Simulation summary

| Formula | System | Method | Remark | Fermi-referenced Ti 2p3/2 XPS binding energy calibrated to a single measured peak [eV] |
|---|---|---|---|---|
| bare C54-TiSi2(001) | surface Ti atom (bonded to 7 Si, and to F of the adsorbate; 0.1 Å above the adsorbate-free surface's top heavy atom; one of 3 alike) beside reacted WF6 (split into F4W (on Si and Ti), F (on Si and Ti) and F (on Ti)), coverage 0.64 per nm² | RPBE ΔSCF on r2SCAN+rVV10 geometries | its lab check passed, but had no case like this; the thin slab distorts; the surface is metastable, as it has a lower form; its calibration, in a metal, may not carry over; other products may be lower | 454.31 |
| bare TiN(100) surface | surface Ti atom (bonded to 5 N, and to O of the adsorbate; 0.5 Å above the adsorbate-free surface's top heavy atom; one of 3 alike) beside reacted O3 (split into 3 × O (on Ti)), coverage 0.86 per nm² | r2SCAN ΔSCF on r2SCAN+rVV10 geometries | its lab check passed, but had no case like this; its calibration, in a metal, may not carry over; other products may be lower | 454.88 |